Calculated properties

Calculations on the AlGaN2(100) (Pmc21) [wurtzite (11-20)]/Si(110) (Fd-3m) heterointerface, lattice match 2 with r2SCAN+rVV10 with HSE06 band edges yield a band offset VBM(AlGaN2) − VBM(Si) of -2.39 eV and a band offset CBM(AlGaN2) − CBM(Si) of 0.884 eV.
With r2SCAN+rVV10 with HSE06 band edges, we obtain for F-43m InP(100) on P4/nmm CaHBr(001) a band offset VBM(InP) − VBM(CaHBr) of 2.44 eV and a band offset CBM(InP) − CBM(CaHBr) of -1.33 eV.